Simulation summary

Q: What does DFT-r2SCAN give for the (103) surface of YPt5Al2 [I4/mmm] (ending in half a plane of Y over Pt)?
A: The tensile surface stress averaged over directions is 2.5 N/m.

Q: What does r2SCAN+rVV10 give for the (101) surface of AgCd2GaSe4 [I-42m] (ending in half a plane of Ag over Se)?
A: The tensile surface stress averaged over directions is -0.1 N/m.

Q: What does DFT-r2SCAN give for a (100)-oriented surface of Sc5Ag4Si6 [Immm] (top layer Sc5Ag4Si6, then Sc5Ag4Si6)?
A: The tensile surface stress averaged over directions is 1.0 N/m.

Q: What does DFT-r2SCAN give for the (0001) surface of Rh2AuSn4 [R-3m] (ending in Sn over Rh)?
A: The tensile surface stress averaged over directions is 1.1 N/m.

Task: estimate the DFT-r2SCAN result for the (103) surface of Sc2SeS2 [Immm] (ending in S over Sc2Se).
Answer: tensile surface stress averaged over directions 1.4 N/m

Task: estimate the r2SCAN+rVV10 result for a (011)-oriented surface of PbC2O4·2H2O [Pnma] (top layer H (out of OH), then O (out of OH) and H).
Answer: tensile surface stress averaged over directions 0.4 N/m

Task: estimate the r2SCAN+rVV10 result for a (1-10)-oriented surface of C7H12Li2O11S [P-1] (top layer Li, then O and H).
Answer: tensile surface stress averaged over directions -0.1 N/m

Task: estimate the DFT-r2SCAN result for a (0001)-oriented surface of cadmium metagermanate ilmenite (top layer Cd, then 3 O).
Answer: tensile surface stress averaged over directions -0.8 N/m

Task: estimate the DFT-r2SCAN result for a (010)-oriented surface of scandium(III) sulfide (Sc2S3) [C2/m] (top layer ScS2, then Sc2S2).
Answer: tensile surface stress averaged over directions -0.1 N/m

Q: What does DFT-r2SCAN give for the (10-14) surface of BaCu2Si [R-3m] (ending in Cu over BaSi)?
A: The tensile surface stress averaged over directions is 0.6 N/m.

Task: estimate the r2SCAN+U result for a (100)-oriented surface of Rb2KFeF6 [Fm-3m] (top layer half a plane of Rb, then F).
Answer: tensile surface stress averaged over directions -0.2 N/m

Q: What does DFT-r2SCAN give for a (01-12)-oriented surface of PdCrO2 [R-3m] (top layer O, then PdCr)?
A: The tensile surface stress averaged over directions is 0.8 N/m.